{"compound": "Cs2LiFeCl6", "system": "(110) film, about 14 Å thick, with I for the outermost Cl", "method": "HISS", "largest local spin magnetic moment μ_spin [Bohr magnetons]": 4.242}
{"compound": "(100) Pd8SbSe2 surface", "space_group": "#12", "system": "13.9 Å film", "method": "HSE", "WF [eV]": 4.81}
{"compound": "WAl12", "space_group": "Im-3", "system": "Ti substituting for Al, 4.17% Ti", "method": "WC", "D(E) averaged from about 0.4 eV below to about 0.4 eV above EF [states/eV per atom]": 0.398}
{"compound": "InScLa2O6", "space_group": "#14", "system": "Pb replacing In (Pb_In), 1 in 4", "method": "evGW0@r²SCAN", "calculated HOMO-LUMO gap [eV]": 1.396}
{"compound": "CuPd2CoO", "space_group": "#123", "method": "PBEsol+DMFT", "maximum PM-phase persistent d-shell moment [Bohr magnetons]": 1.358, "largest instantaneous d-shell moment m_inst [Bohr magnetons]": 1.686}
{"compound": "(11-20) PtSrBa surface", "space_group": "#156", "system": "6.6 Å film", "method": "HSE03", "remark": "doubtful: it includes the strain energy of another functional's geometry", "E_surf [J/m²]": 0.51}
{"compound": "(101) Ni5Cr surface", "space_group": "#123", "system": "9.5 Å film", "method": "HSE12", "remark": "doubtful: it includes the strain energy of another functional's geometry", "E_surf [J/m²]": 0.67}
{"compound": "PdAu2Cu4Sn5", "space_group": "P3m1", "system": "Mn substituting for Cu (site 1 of 4), 1 in 12", "method": "SOGGA", "remark": "doubtful: it includes the strain energy of another functional's geometry", "ΔE_sub [eV]": 0.51}
{"compound": "ZnSr2Sb2", "space_group": "#36", "method": "r²SCAN", "formation energy from the elements [eV per atom]": -1.00}
{"compound": "CuRh4Sc3", "space_group": "#166", "system": "neutral Rh antisite on the Sc site (Rh_Sc) (8-fold site), 32-atom cell, from the pure elements", "method": "vdW-DF2", "remark": "doubtful: it includes the strain energy of another functional's geometry", "formation energy E_f [eV]": 2.72}
{"compound": "Al4Cu2NiRh", "space_group": "#38", "system": "neutral Rh vacancy defect (Vac_Rh), 32-atom cell, from the pure elements", "method": "r²SCAN", "formation energy E_f [eV]": 2.13}
{"compound": "SnLa2Se5", "system": "(100) film, about 12 Å thick (on the ordered crystal's own axes)", "method": "HSE", "calculated VBM–CBM gap [eV]": 0.00}